DFT results

According to r²SCAN, the (11-20) surface of SrMgIrO6 (#149) (7.8 Å thin film) has a surface energy σ of 0.56 J/m^2.

According to RS-DDH, a substitutional Au impurity at the Mg site in MgC2 (#136) (12.5% Au doping) (remark: doubtful) has a calculated widest band gap in the vicinity of the Fermi level of 1.758 eV.